Relaxed structures from a DFT study of an As vacancy near the interface of Al2O3 on In-terminated InAs(001)

They can include metastable forms and reference structures, such as a clean host or a free molecule. Learned potentials proposed many of the starting structures, and made any amorphous part.

A periodic cell (Al62As39H2In48O104, charge -1), relaxed in r2SCAN:
255
Lattice="12.2171 0 0 0 12.2171 0 -0.1269 -0.2775 28.9809" pbc="T T T"
In 3.274 5.459 0.04
O 10.158 9.999 -0.002
In 2.695 0.176 0.331
In 6.313 8.754 0.526
In 11.946 8.99 0.53
In 6.124 3.004 0.633
In 8.937 6.136 0.562
In 9.27 11.803 0.671
As 1.388 4.193 1.47
As 4.448 7.322 1.663
As 1.507 10.526 1.748
As 10.754 1.327 1.921
As 4.387 1.482 1.891
As 7.413 10.591 2.02
As 7.504 4.615 2.113
As 10.625 7.384 2.107
In 9.119 2.963 3.326
In 0.078 5.783 3.301
In 3.019 8.944 3.26
In 2.845 3.008 3.383
In 0.087 12 3.409
In 5.883 6.057 3.54
In 9.043 9.014 3.457
In 5.891 12.14 3.475
As 7.571 1.427 4.841
As 1.501 7.435 4.849
As 1.464 1.382 4.948
As 10.683 4.378 4.891
As 4.439 10.489 4.921
As 10.669 10.53 4.875
As 4.42 4.43 4.989
As 7.522 7.515 5.004
In 9.483 0.233 6.312
In 11.662 2.397 6.378
In 6.081 2.917 6.441
In 9.1 5.893 6.405
In 12.177 8.998 6.41
In 2.874 5.907 6.531
In 6.1 9.133 6.507
In 2.934 12.036 6.473
As 1.207 4.202 7.827
As 4.522 1.364 7.937
As 10.616 7.452 7.921
As 7.756 10.777 7.852
As 7.762 4.249 8.013
As 4.535 7.496 7.963
As 1.243 10.709 8.014
In 2.901 2.898 9.387
In 12.089 5.827 9.429
In 6.122 5.875 9.448
In 2.961 9.137 9.391
In 9.086 9.061 9.386
In 11.713 0.261 9.455
In 9.469 2.548 9.503
In 6.119 12.114 9.468
As 1.488 7.447 10.774
As 4.511 4.353 10.926
As 10.604 10.568 10.943
As 1.399 1.382 10.973
As 7.587 1.451 11.041
As 7.593 7.487 10.952
As 4.511 10.613 10.968
As 10.582 4.372 11.095
In 2.973 5.954 12.343
In 0.035 8.998 12.283
In 6.011 8.997 12.448
In 2.974 -0.058 12.508
In 9.066 12.052 12.496
In 12.142 2.842 12.597
In 6.005 2.917 12.601
In 9.089 5.992 12.573
As 4.385 7.498 13.889
As 10.837 7.508 13.857
As 1.418 10.552 13.932
As 1.474 4.462 13.981
As 7.466 10.611 13.954
As 10.655 1.216 14.175
As 4.456 1.385 14.191
As 7.458 4.532 14.173
In 9.225 9.136 15.148
In 8.773 2.584 15.357
In 3.201 3.286 15.52
In 0.006 5.966 15.51
In 2.932 9.132 15.498
In 5.732 6.007 15.618
H 8.278 7.684 15.681
In 12.016 11.659 15.687
In 5.879 11.879 15.704
O 7.196 1.328 16.002
O 4.715 10.094 16.129
O 11.01 9.892 16.26
O 4.022 5.01 16.515
O 10.895 5.138 16.747
O 6.378 7.555 16.912
O 1.386 6.711 16.995
O 3.765 7.703 17.144
O 1.167 0.074 17.216
Al 5.154 8.767 17.214
O 2.395 2.612 17.338
O 8.297 9.81 17.26
O 8.926 2.668 17.415
O 1.745 9.633 17.476
Al 3.033 6.096 17.571
O 9.751 7.734 17.621
Al 7.955 8.066 17.567
Al 9.801 5.958 17.745
Al 7.257 1.359 17.768
O 11.463 1.818 17.809
O 8.152 5.345 17.816
O 6.006 0.08 17.941
Al 0.929 1.687 17.921
Al 10.748 9.197 17.852
Al 1.341 8.078 18.128
O 8.658 0.463 18.443
Al 1.848 11.151 18.377
Al 8.664 10.954 18.522
Al 8.21 3.785 18.562
O 5.688 9.63 18.61
Al 9.978 1.76 18.706
O 6.719 2.793 18.733
O 10.427 10.667 18.798
O 12.008 8.466 18.918
O 3.413 11.495 18.925
Al 2.939 3.138 18.957
O 2.612 4.878 18.953
Al 5.09 11.245 18.992
O 2.419 7.363 19.324
O 7.555 7.718 19.302
O 5.517 5.134 19.44
O 10.021 5.883 19.49
O 1.598 2.13 19.593
O 9.202 3.05 19.858
Al 6.379 6.515 19.897
O 0.776 11.536 19.876
O 8.034 10.231 19.956
O 4.23 2.646 20.088
Al 5.797 3.546 20.051
Al 11.184 11.52 20.15
Al 6.566 9.168 20.189
O 10.605 0.943 20.308
O 0.232 6.185 20.344
Al 1.947 5.71 20.42
O 5.268 7.829 20.36
O 11.547 3.396 20.494
Al 11.136 5.043 20.541
Al 3.56 7.921 20.549
Al 11.643 7.832 20.565
Al 9.075 6.614 20.849
O 5.542 10.798 20.767
Al 0.842 2.804 21.035
O 9.896 8.165 20.961
O 7.467 6.084 21.247
O 2.979 9.431 21.236
Al 1.533 -0.049 21.408
Al 10.091 2.403 21.364
Al 8.926 9.742 21.43
O 3.1 6.516 21.506
O 10.607 10.542 21.523
O 3.289 0.097 21.622
Al 4.224 1.654 21.643
O 6.697 3.591 21.578
O 1.723 4.236 21.572
O 5.922 1.094 21.663
O 10.118 5.523 21.882
O 7.354 8.816 21.934
Al 4.085 10.666 21.929
O 0.304 8.292 21.963
O 0.827 1.411 22.105
Al 6.598 11.745 22.244
O 8.768 1.683 22.347
O 8.277 11.173 22.352
Al 1.663 9.348 22.511
O 0.847 10.946 22.463
Al 7.074 2.184 22.61
Al 7.089 5.154 22.718
O 3.825 2.714 22.934
O 10.976 2.987 22.941
O 5.283 5.175 22.999
Al 4.038 6.418 22.97
Al 11.423 10.775 23.096
O 4.829 7.93 23.168
O 5.363 10.94 23.176
Al 1.515 4.587 23.356
O 0.142 5.621 23.411
Al 6.541 8.167 23.387
Al 8.98 0.209 23.453
O 10.853 0.226 23.503
O 8.461 4.342 23.523
Al 10.451 4.956 23.592
O 3.017 10.406 23.602
Al 12.071 1.71 23.652
O 7.158 0.586 23.792
Al 0.028 7.438 23.8
O 1.799 8.235 23.836
Al 4.791 3.739 23.921
O 2.852 5.582 24.048
O 7.237 6.628 23.967
O 6.341 2.856 24.182
O 11.499 9.383 24.174
O 1.078 3.148 24.274
O 10.479 6.735 24.291
Al 4.267 11.317 24.455
O 6.581 9.089 24.97
O 8.942 11.353 24.959
O 4.488 0.696 25.054
Al 8.344 3.629 25.13
Al 2.672 9.181 25.07
O 0.629 0.909 25.238
Al 6.493 1.289 25.336
O 10.076 4.145 25.341
Al 7.499 10.475 25.54
O 4.508 4.515 25.55
Al 3.428 5.958 25.735
O 0.39 7.535 25.686
Al 7.319 6.4 25.76
O 3.566 7.763 25.783
O 4.221 10.161 25.789
O 8.181 2.01 25.904
Al 1.314 2.469 25.882
Al 11.988 9.279 25.901
Al 10.447 6.899 26.02
O 1.44 10.159 26.003
O 7.259 4.626 26.162
Al 5.207 8.443 26.175
O 6.455 11.74 26.223
O 11.389 10.929 26.425
Al 0.687 11.788 26.418
O 5.825 6.856 26.516
O 8.745 7.104 26.487
Al 4.105 1.393 26.635
Al 9.707 11.188 26.565
O 5.647 2.247 26.708
O 2.769 2.384 26.74
Al 5.668 4.041 26.78
Al 10.904 4.035 26.875
O 10.732 8.438 26.921
O 8.438 9.966 26.933
O 0.187 3.134 27.029
O 11.41 5.718 27.049
O 2.304 5.648 27.059
Al 5.125 10.979 27.127
Al 0.768 6.596 27.158
Al 8.716 1.796 27.625
O 9.485 0.213 27.731
O 5.524 9.394 27.727
O 4.059 -0.024 27.751
Al 9.109 8.569 27.762
O 10.063 2.896 27.938
O 0.97 0.359 27.996
H 9.148 5.047 28.084
O 5.004 4.268 28.398
O 0.962 7.559 28.548
In 11.951 2.049 28.83
O 7.524 1.644 28.852
O 8.018 7.737 28.925

A periodic cell (Al62As39H2In48O104, charge -1), relaxed in r2SCAN:
255
Lattice="12.2171 0 0 0 12.2171 0 -0.1269 -0.2775 28.9809" pbc="T T T"
In 3.281 5.429 0.045
O 10.166 10.007 0
In 2.71 0.192 0.371
In 6.318 8.742 0.512
In 8.957 6.119 0.586
In 11.959 9.028 0.56
In 6.135 3 0.689
In 9.275 11.81 0.674
As 1.395 4.139 1.471
As 4.449 7.315 1.644
As 1.456 10.607 1.832
As 10.745 1.334 1.938
As 4.408 1.474 1.995
As 7.405 10.61 1.999
As 10.643 7.387 2.112
As 7.579 4.55 2.177
In 3.025 8.978 3.218
In 0.088 5.753 3.27
In 9.04 9.041 3.413
In 2.762 2.946 3.469
In 9.158 2.888 3.476
In 5.894 6.015 3.494
In 0.029 12.087 3.538
In 6.019 12.172 3.571
As 1.559 7.386 4.776
As 10.713 4.415 4.945
As 7.472 7.569 4.926
As 4.429 10.534 4.886
As 10.641 10.5 4.918
As 4.435 4.39 4.954
As 7.772 1.295 5.106
As 1.256 1.515 5.183
In 9.074 5.999 6.313
In -0.021 8.887 6.309
In 6.078 2.873 6.414
In 2.922 12.097 6.419
In 2.995 5.968 6.485
In 5.996 9.088 6.463
In 9.452 11.981 6.811
In 11.756 2.957 6.919
As 4.519 1.358 7.94
As 7.604 4.453 7.883
As 10.613 7.454 7.915
As 1.4 10.505 7.867
As 1.445 4.466 7.996
As 4.543 7.499 7.979
As 7.548 10.541 7.999
In 11.659 11.991 8.966
In 9.521 2.998 9.071
In 3.036 9.121 9.428
In 6.123 -0.05 9.518
In 2.905 2.833 9.453
In 6.053 5.898 9.488
In 12.131 5.968 9.515
In 9.042 8.941 9.47
As 1.195 1.235 10.736
As 7.786 1.584 10.81
As 1.544 7.516 10.87
As 10.588 10.523 10.918
As 4.504 4.322 10.961
As 7.542 7.434 11.04
As 4.514 10.659 11
As 10.601 4.418 11.059
In 0.042 9.048 12.332
In 9.087 -0.087 12.385
In 2.873 -0.006 12.413
In 2.968 5.917 12.394
In 12.124 2.768 12.472
In 6.118 2.895 12.511
In 6.002 9.035 12.492
In 9.108 5.976 12.605
As 1.439 4.38 13.946
As 4.38 7.499 13.91
As 10.85 7.513 13.871
As 7.503 10.687 13.903
As 1.424 10.608 13.953
As 10.649 1.218 14.143
As 4.472 1.384 14.08
As 7.475 4.511 14.17
In 9.213 9.163 15.126
In 8.774 2.565 15.35
In 3.223 3.259 15.484
In 0.013 5.931 15.494
In 2.93 9.149 15.5
In 5.751 5.996 15.609
H 8.234 7.728 15.617
In 11.996 11.68 15.694
In 5.862 11.887 15.668
O 7.17 1.336 15.992
O 4.731 10.084 16.121
O 10.995 9.905 16.25
O 4.024 4.995 16.48
O 10.912 5.122 16.753
O 6.387 7.541 16.915
O 1.396 6.697 16.973
O 1.174 0.07 17.213
O 3.772 7.69 17.165
Al 5.159 8.755 17.213
O 2.408 2.606 17.319
O 8.305 9.802 17.262
O 8.925 2.654 17.404
Al 3.04 6.077 17.539
O 1.741 9.621 17.461
O 9.739 7.719 17.585
Al 7.952 8.064 17.575
Al 9.801 5.944 17.731
Al 7.242 1.35 17.76
O 11.462 1.795 17.794
O 8.153 5.328 17.786
Al 10.731 9.191 17.835
O 5.987 0.078 17.924
Al 0.933 1.686 17.907
Al 1.335 8.063 18.114
O 8.647 0.456 18.433
Al 1.843 11.139 18.371
Al 8.207 3.775 18.548
Al 8.664 10.948 18.524
O 5.705 9.624 18.603
Al 9.975 1.75 18.696
O 6.715 2.786 18.727
O 10.426 10.659 18.796
Al 2.944 3.141 18.944
O 2.619 4.884 18.937
O 11.994 8.452 18.894
O 3.41 11.466 18.921
Al 5.09 11.235 18.983
O 2.388 7.373 19.341
O 7.563 7.705 19.312
O 5.525 5.128 19.432
O 10.005 5.879 19.48
O 1.593 2.141 19.575
O 9.197 3.042 19.847
Al 6.37 6.513 19.905
O 0.775 11.53 19.872
Al 5.799 3.541 20.05
O 8.034 10.226 19.958
O 4.226 2.647 20.087
Al 11.183 11.514 20.146
Al 6.564 9.168 20.195
O 10.601 0.937 20.299
O 0.22 6.181 20.337
Al 1.942 5.718 20.407
O 5.262 7.832 20.354
O 11.538 3.395 20.486
Al 11.121 5.043 20.535
Al 3.551 7.921 20.549
Al 11.644 7.832 20.556
Al 9.062 6.622 20.835
O 5.541 10.796 20.762
Al 0.836 2.806 21.021
O 9.897 8.166 20.952
O 2.979 9.432 21.239
O 7.458 6.087 21.256
Al 1.53 -0.051 21.404
Al 10.086 2.399 21.357
Al 8.926 9.741 21.433
O 3.103 6.509 21.503
O 10.605 10.543 21.524
O 3.287 0.099 21.618
Al 4.22 1.659 21.647
O 6.696 3.591 21.578
O 1.718 4.238 21.559
O 5.918 1.096 21.666
O 10.106 5.527 21.876
O 7.352 8.814 21.937
Al 4.084 10.668 21.925
O 0.306 8.293 21.956
O 0.823 1.413 22.092
Al 6.597 11.748 22.25
O 8.764 1.679 22.344
O 8.275 11.172 22.356
Al 1.663 9.347 22.512
O 0.847 10.947 22.462
Al 7.071 2.186 22.612
Al 7.086 5.156 22.727
O 3.822 2.719 22.939
O 10.972 2.984 22.934
O 5.28 5.174 23.006
Al 4.034 6.417 22.971
Al 11.423 10.776 23.097
O 4.828 7.928 23.165
O 5.358 10.943 23.174
Al 1.508 4.584 23.345
O 0.137 5.622 23.403
Al 6.539 8.166 23.393
Al 8.979 0.209 23.457
O 10.852 0.227 23.503
O 8.46 4.342 23.528
Al 12.07 1.711 23.647
Al 10.443 4.962 23.588
O 3.014 10.401 23.603
O 7.156 0.588 23.795
Al 0.025 7.437 23.8
O 1.797 8.23 23.836
Al 4.786 3.742 23.933
O 2.846 5.573 24.048
O 7.232 6.629 23.981
O 6.337 2.857 24.183
O 11.503 9.384 24.174
O 1.072 3.146 24.268
O 10.478 6.737 24.293
Al 4.263 11.313 24.457
O 6.577 9.095 24.973
O 8.941 11.354 24.967
O 4.474 0.689 25.061
Al 8.346 3.635 25.138
Al 2.672 9.177 25.072
O 0.634 0.906 25.238
Al 6.493 1.292 25.34
O 10.077 4.153 25.346
O 4.51 4.53 25.567
Al 7.498 10.477 25.551
Al 3.405 5.953 25.738
O 0.387 7.532 25.689
Al 7.321 6.404 25.776
O 3.573 7.755 25.78
O 4.216 10.161 25.796
O 8.181 2.014 25.906
Al 1.311 2.471 25.879
Al 11.989 9.283 25.904
Al 10.45 6.903 26.024
O 1.442 10.157 26.006
O 7.256 4.627 26.168
Al 5.208 8.448 26.185
O 6.45 11.744 26.226
O 11.394 10.936 26.429
Al 0.695 11.79 26.426
O 8.75 7.104 26.498
Al 4.098 1.397 26.638
O 5.847 6.877 26.555
Al 9.71 11.187 26.574
O 5.64 2.248 26.699
O 2.769 2.402 26.734
Al 5.671 4.037 26.795
Al 10.904 4.039 26.882
O 10.73 8.446 26.916
O 8.437 9.967 26.944
O 0.182 3.131 27.027
O 2.292 5.656 27.076
O 11.406 5.725 27.07
Al 5.118 10.991 27.133
Al 0.761 6.614 27.177
Al 8.711 1.8 27.631
O 9.489 0.22 27.736
O 5.521 9.407 27.733
O 4.057 -0.011 27.769
Al 9.116 8.568 27.771
O 10.061 2.9 27.947
O 0.986 0.361 28.007
H 9.101 5.045 28.085
O 5.02 4.248 28.423
O 0.96 7.61 28.545
O 7.502 1.642 28.839
In 11.95 2.043 28.832
O 8.036 7.733 28.949

A periodic cell (Al62As39H2In48O104, charge -1), relaxed in r2SCAN:
255
Lattice="12.2171 0 0 0 12.2171 0 -0.1269 -0.2775 28.9809" pbc="T T T"
In 3.272 5.456 0.034
O 10.17 9.941 0.008
In 2.665 0.178 0.342
In 6.321 8.783 0.55
In 11.949 8.954 0.614
In 6.163 3.03 0.665
In 8.995 6.208 0.724
In 9.321 11.774 0.668
As 1.337 4.228 1.472
As 4.448 7.33 1.647
As 1.425 10.587 1.834
As 10.746 1.335 1.937
As 4.389 1.503 1.871
As 7.444 10.622 2.025
As 7.583 4.582 2.188
As 10.626 7.473 2.328
In 2.982 8.953 3.223
In 2.82 3.022 3.335
In 0.02 5.715 3.437
In 5.9 12.17 3.445
In 9.176 2.916 3.469
In 5.914 6.069 3.506
In -0.008 12.059 3.547
In 9.058 9.192 3.634
As 1.462 7.475 4.842
As 4.492 10.449 4.841
As 7.526 1.419 4.912
As 4.353 4.5 4.915
As 1.515 1.416 4.971
As 7.548 7.516 4.992
As 10.791 4.176 5.143
As 10.53 10.8 5.192
In 5.957 2.973 6.359
In 9.148 5.897 6.372
In 12.119 9.028 6.385
In 3.046 12.026 6.376
In 2.923 6.032 6.499
In 6.035 9.041 6.479
In 8.984 0.274 6.877
In -0.004 2.497 6.883
As 4.526 1.372 7.936
As 7.549 4.431 7.884
As 10.615 7.461 7.924
As 1.463 10.561 7.885
As 1.455 4.431 7.99
As 4.535 7.498 7.989
As 7.505 10.58 8.007
In -0.019 0.28 9.008
In 8.976 2.491 9.045
In 2.994 9.069 9.44
In 9.13 9.07 9.434
In 3.031 2.937 9.474
In 12.03 5.838 9.487
In 6.098 5.958 9.497
In 5.989 12.079 9.561
As 10.73 10.787 10.692
As 10.435 4.16 10.843
As 1.442 7.457 10.811
As 1.45 1.403 10.951
As 7.532 1.441 11.025
As 4.565 4.412 11.013
As 7.634 7.501 10.988
As 4.448 10.57 11.063
In -0.009 9.126 12.194
In 2.925 5.96 12.376
In 9.14 12.077 12.383
In 12.062 2.826 12.482
In 9.13 5.884 12.472
In 6.047 9 12.492
In 2.944 -0.042 12.553
In 6.034 2.925 12.645
As 10.842 7.502 13.727
As 1.409 4.421 13.938
As 4.385 7.494 13.889
As 1.391 10.555 13.944
As 7.539 10.651 13.904
As 10.656 1.214 14.147
As 4.461 1.388 14.207
As 7.502 4.534 14.186
In 9.241 9.1 15.093
In 8.793 2.574 15.36
In 3.163 3.284 15.505
In -0.002 5.997 15.46
In 2.934 9.129 15.486
In 5.729 5.997 15.606
H 8.278 7.685 15.643
In 11.998 11.66 15.688
In 5.91 11.867 15.689
O 7.21 1.321 15.999
O 4.734 10.087 16.1
O 11.001 9.867 16.23
O 4.001 5.004 16.492
O 10.877 5.176 16.692
O 6.389 7.554 16.886
O 1.384 6.712 16.967
O 3.772 7.695 17.131
O 1.156 0.071 17.213
Al 5.159 8.761 17.195
O 8.291 9.819 17.245
O 2.384 2.609 17.336
O 8.936 2.665 17.417
O 1.749 9.629 17.463
Al 3.025 6.094 17.561
O 9.733 7.733 17.608
Al 7.949 8.083 17.562
Al 9.792 5.957 17.732
Al 7.261 1.352 17.766
O 11.462 1.821 17.809
O 8.149 5.334 17.821
Al 10.734 9.193 17.83
O 6.019 0.066 17.933
Al 0.926 1.682 17.93
Al 1.335 8.073 18.11
O 8.662 0.462 18.447
Al 1.849 11.147 18.366
Al 8.662 10.952 18.514
Al 8.216 3.776 18.566
O 5.682 9.619 18.598
Al 9.981 1.756 18.712
O 6.725 2.784 18.732
O 10.43 10.666 18.778
O 2.61 4.874 18.948
O 11.997 8.454 18.891
O 3.417 11.496 18.901
Al 2.939 3.135 18.952
Al 5.092 11.237 18.981
O 2.417 7.357 19.305
O 7.545 7.717 19.289
O 5.515 5.126 19.43
O 10.032 5.877 19.478
O 1.601 2.131 19.602
O 9.212 3.048 19.863
Al 6.379 6.507 19.884
O 8.033 10.223 19.945
O 0.779 11.536 19.865
Al 5.797 3.539 20.043
O 4.234 2.637 20.075
Al 11.186 11.512 20.138
Al 6.562 9.161 20.181
O 10.611 0.937 20.308
O 0.235 6.177 20.334
Al 1.949 5.703 20.423
O 5.269 7.82 20.357
O 11.557 3.388 20.509
Al 11.141 5.034 20.535
Al 11.637 7.823 20.541
Al 3.559 7.916 20.533
Al 9.081 6.6 20.843
O 5.54 10.788 20.757
O 9.891 8.155 20.944
Al 0.858 2.811 21.054
O 7.471 6.067 21.23
O 2.981 9.429 21.215
Al 1.531 -0.043 21.399
Al 10.098 2.395 21.371
Al 8.925 9.732 21.419
O 3.104 6.517 21.499
O 10.603 10.536 21.507
O 3.29 0.091 21.603
Al 4.23 1.643 21.628
O 6.697 3.578 21.571
O 1.734 4.246 21.59
O 5.928 1.082 21.655
O 10.124 5.513 21.878
O 0.295 8.302 21.929
O 7.353 8.806 21.924
Al 4.082 10.66 21.922
O 0.831 1.412 22.115
Al 6.599 11.733 22.24
O 8.771 1.671 22.347
O 8.278 11.161 22.346
O 0.841 10.948 22.444
Al 1.652 9.347 22.473
Al 7.076 2.172 22.607
Al 7.087 5.136 22.702
O 3.83 2.699 22.919
O 10.976 2.986 22.956
O 5.285 5.159 23.002
Al 4.042 6.411 22.966
Al 11.42 10.769 23.082
O 4.832 7.922 23.178
O 5.362 10.929 23.169
Al 1.543 4.61 23.388
O 0.156 5.63 23.422
Al 6.545 8.154 23.375
Al 8.978 0.194 23.452
O 10.849 0.217 23.502
O 8.454 4.326 23.519
Al 10.461 4.952 23.591
O 3.01 10.413 23.585
Al 12.073 1.709 23.663
O 7.157 0.57 23.788
Al 0.034 7.446 23.81
O 1.791 8.242 23.796
Al 4.788 3.716 23.919
O 7.242 6.612 23.942
O 2.891 5.601 24.081
O 6.342 2.835 24.181
O 11.492 9.381 24.161
O 1.098 3.156 24.285
O 10.478 6.732 24.286
Al 4.261 11.316 24.444
O 6.581 9.058 24.974
O 8.93 11.329 24.958
O 4.484 0.69 25.053
Al 8.338 3.618 25.128
Al 2.623 9.195 25.051
O 0.605 0.923 25.249
Al 6.491 1.268 25.335
O 10.064 4.156 25.345
Al 7.49 10.45 25.548
O 4.492 4.43 25.559
Al 7.254 6.365 25.728
O 0.435 7.58 25.683
Al 3.569 5.998 25.773
O 3.498 7.816 25.793
O 4.22 10.166 25.776
O 8.184 1.996 25.899
Al 1.324 2.473 25.892
Al 11.963 9.276 25.897
Al 10.379 6.868 26.012
O 1.419 10.188 25.987
Al 5.154 8.453 26.125
O 7.241 4.604 26.171
O 6.449 11.72 26.224
O 5.648 6.769 26.338
O 11.37 10.919 26.436
Al 0.66 11.796 26.424
O 8.669 7.072 26.481
Al 4.103 1.355 26.649
Al 9.69 11.181 26.563
O 5.651 2.196 26.724
O 2.759 2.333 26.778
Al 5.659 3.978 26.785
Al 10.92 4.044 26.867
O 10.678 8.415 26.866
O 0.202 3.151 27.038
O 11.435 5.727 26.991
O 8.423 9.963 26.956
O 2.365 5.689 27.066
Al 0.796 6.616 27.131
Al 5.122 10.951 27.127
Al 8.723 1.795 27.623
O 9.484 0.206 27.737
O 5.531 9.348 27.699
O 4.048 -0.066 27.764
Al 9.094 8.55 27.762
O 10.067 2.902 27.92
O 0.937 0.357 28.01
H 9.396 5.163 28.273
O 5.023 4.258 28.409
O 0.919 7.547 28.559
O 7.534 1.668 28.849
In 11.95 2.072 28.841
O 7.999 7.717 28.927
